Within r2SCAN0, Cs3AlO3 (P21/c) is found to have an average volume per atom of 23.3 Å3/atom. Within DFT-HSE06, CsSmGeSe4 (P212121) is found to have a HSE06 maximum zone-center phonon frequency without the non-analytical term correction of 308 cm⁻¹, a dS/dΩ of the strongest Raman line with ω > 50 cm⁻¹ (HSE06) of 1413.9 10⁻⁹ per cm and steradian, a total Raman scattering efficiency above 50 cm⁻¹ (HSE06, LO modes excluded) of 3124.7 10⁻⁹ per cm and steradian, an integrated intensity of the strongest Raman mode normalized to the total spectral area, calculated with HSE06 of 45 % and a HSE06 Raman shift of the most intense line of 217 cm⁻¹. Within DFT-r2SCAN, LiHfSe2 (P-3m1) is found to have an average volume per atom of 19.8 Å3/atom. Within DFT-r2SCAN, a (11-3)-oriented surface of double perovskite Ca2ScSbO6 is found to have a γ_surf of 1.49 J m⁻². Within DFT-r2SCAN, a (10-11)-oriented surface of ScHf3N2 (P-3m1) is found to have a γ_surf of 1.92 J m⁻². Within G0W0 from r2SCAN (with r2SCAN's spin-orbit coupling added), MgCd3S4 (P-43m) is found to have a calculated min. direct gap (G0W0, incl. SOC) of 3.10 eV and a calculated minimum direct gap minus fundamental gap from G0W0 with spin-orbit coupling of 0.00 eV. Ag2GaBO4 (Pc) was studied in r2SCAN+rVV10, where its bulk elastic modulus equals 142 GPa. Within DFT-r2SCAN, NiPd2Te2 (Ibam) is found to have an electrical resistivity at 300 K of 37.9 μΩ·cm. Within DFT-HSE06, RbSbTeO6 (Imma) is found to have a calculated energy band gap of 2.81 eV. A (114)-oriented surface of BeCdGe2Sb4 (I-4) was studied in DFT-r2SCAN, where its γ_surf equals 0.56 J m⁻². A (103)-oriented surface of PrNi2Sn2 (I4/mmm) (spin-unpolarized) was studied in DFT-r2SCAN, where its work function equals 4.09 eV. ilmenite-type CuVO3 (R-3) was studied in DFT-HSE06, where its calculated smallest direct gap equals 1.48 eV. CsGaS3 (P21/c) was studied in DFT-r2SCAN, where its modulus of rigidity equals 6 GPa and its Young's modulus (Y) equals 15 GPa. LiMgAlH6 (P321) was studied in DFT-r2SCAN, where its E_form equals -0.25 eV per atom. As measured, it has a formation enthalpy of -186.4 kJ/mol. Y4P2Cl3 (P-3m1) was studied in vdW-DF-cx, where its crystal density equals 4.14 g/cc, its decomposition energy ΔEd (compound minus competing phases) equals 38 meV per atom and its N(EF) equals 0.36 per eV per atom. BaTa8O14 (Pbam) was studied in DFT-HSE06, where its calculated energy band gap equals 1.04 eV.